Computed values

RPBE run on hexagonal tantalum(III) nitride (No. 189), ε phase, uniaxial tension along [2-1-10], other stresses relaxed finished: true stress in tension at 15% strain = 46.5 GPa, true stress in tension at 17.5% strain = 50.2 GPa, true stress in tension at 20% strain = 51.2 GPa, true stress in tension at 20.6% strain = 51.2 GPa, true stress in tension at 21.2% strain = 44.4 GPa
r2SCAN with half a core hole run on amorphous InGaZnO4 of low density (4.75 g/cm³), mean spectrum of 8 random O atoms, defect-free, quenched sample 5, 1 eV broadening, energy scale calibrated to ZnO's measured peak (remark: not checked against measurements; a learned potential made the glass) finished: X-ray absorption cross section at the single peak of the oxygen K edge = 1.18 Mb